We ran HISS on O-deficient site (V_O) with added Cl close to the a-Al₂O₃/a-In₃GaZn₂O₈ interface (0.4 Å deep in a-Al₂O₃, measured from interface 1) (remark: one site in one model; shallow levels aren't counted) and found that its stable charge across the gap of amorphous In3GaZn2O8 is 1 e.
We ran r2SCAN on Ge_In with added H near the a-HfO₂/a-In₃GaZn₂O₈ interface (3.3 Å deep in a-In₃GaZn₂O₈, measured from interface 1) (remark: one site in one model; shallow levels aren't counted; its depth differs with its charge) and found that its stable charge across the gap of amorphous In3GaZn2O8 is 2 e.